formula  system  method  remark  log10 of the uptake rate ratio of W(110) to Si₃N₄ at 150 °C  log10 of the uptake rate ratio of W(110) to Si₃N₄ at 250 °C  log10 of the uptake rate ratio of W(110) to Si₃N₄ at 350 °C
bare W(110) versus amorphous Si₃N₄ with 4.3 NH₂ and 4.3 NH per nm²  initial uptake of Mo(C6H6)2 after the inhibitor acetic acid (100 Pa; a layer with a one-molecule gap in each cell wherever it stays), p_precursor = 10 Pa  transition-state theory on optB88-vdW//r2SCAN+rVV10 (no better than guessing on published processes)  r2SCAN+rVV10 missed its lab check on sticking probabilities; first steps on ideal surfaces, not a film's selectivity; one patch of a glass that a learned potential made; the slab has a lower form; this approach missed its lab check on selectivity; uptake on Si3N4 is rough; uptake on W(110) is rough  -32.1  -26.1  -21.9